| crystal | method | nearest-neighbour Ir–Ir spacing (minimum) [Å] |
|---|---|---|
| Σ5 (670)/(9-20)[001] asymmetric tilt grain boundary in fcc Ir | DFT-r2SCAN | 2.42 |